First-principles data

According to HSE06, ordered PbS₀.₂Te₀.₆Se₀.₂ in No. 44 has a volumetric mass density of 7.964 g/cm^3, a nearest-neighbor distance averaged over all atoms of 3.111 Å, a cell parameter a of 4.469 Å, a b-axis length of 6.363 Å, a unit cell dimension c of 22.44 Å and an average distance between Se and its 6 nearest neighbours of 3.142 Å.

According to r2SCAN, GaPd₂Ba(101̄0) surface in No. 194 (3.8 Å film) has a nearest-neighbor distance averaged over all atoms of 2.637 Å, a z_max − z_min of the slab's atomic positions of 3.598 Å and a minimum distance between any two atoms of 2.587 Å.

At the PBEsol level, an atomically thin sheet of TiZrHf₃Se₉Cl (middle pair) shows an E_vac − EF of 5.0 eV.

According to r2SCAN, the (11-20) surface of YScAsTe in R3m (4.0 Å film) has an E_vac − EF of 3.9 eV.

At the r2SCAN level, S substituting for N (S(N)) (site 1 of 2) in Hf₄SiN₃ in No. 194 (1 in 18) (remark: doubtful: the k-mesh, or the interpolation on it, may be too coarse) shows a DOS near EF (about ±0.4 eV) of 0.357 states/eV per atom.

According to r2SCAN, I substituting for Te in Cd4MnSe4Te in I-4 (1 in 4) has a cell parameter a of 9.781 Å, a unit cell dimension c of 6.180 Å, a mean dopant-site bond length (CN = 4) of 3.049 Å and a change in cell volume per atom of 1.160 %.

According to r2SCAN+D3(BJ)-ATM, the (100) surface of Ca3PdZn8 in C2/m (8.7 Å film) has a DOS near EF (about ±0.2 eV) of 0.470 states/eV per atom.

According to PBEsol+DMFT, NbTiO₄ in No. 51 has a largest persistent d-electron local moment in the paramagnet of 0.495 μ_B and a largest instantaneous d-electron local moment of 1.500 μ_B.

According to HISS, an atomically thin sheet of GeAsSe in No. 12 (3 layers) has a calculated bandgap of 1.5 eV.

According to PBEsol, NdKS₂ in No. 166 has a calculated bandgap of 0.0 eV.

At the HSE06 level, Ta₂Si₃C₅ in No. 8 shows a calculated bandgap of 0.0 eV.

At the WC level, Sc2NbB6 in P6/mmm shows a DOS near EF (about ±0.4 eV) of 0.182 states/eV per atom.

At the HISS level, ZrTi3Co2Ni2Ge4 in Pm shows a calculated bandgap of 0.0 eV.

According to rVV10, a neutral missing N atom (V(N)) (site 1 of 2) in BN in No. 187 (48-atom cell) has a total spin moment ms of the cell of 1 μ_B and a maximum atom-resolved spin moment of 0.048 μ_B.

At the PBEsol level, PuCaO₄(112̄0) surface in No. 166 (7.7 Å film) (remark: doubtful) shows an E_vac − EF of 4.2 eV.

At the HSEsol level, an atomically thin sheet of ordered GaTe₀.₂₅Se₀.₂₅S₀.₅ (remark: doubtful) shows a VBM depth below vacuum of 5.9 eV.